DFT results

DFT (PBE) run on Li2InFeS4 (F222, no. 22) finished: ρ_calc = 3.630 g cm⁻³, mean nearest-neighbor separation = 2.483 Å, a-axis lattice constant = 7.375 Å, b-axis lattice constant = 7.378 Å, length of lattice vector c = 10.52 Å, d_avg (S site to first-shell neighbours) = 2.593 Å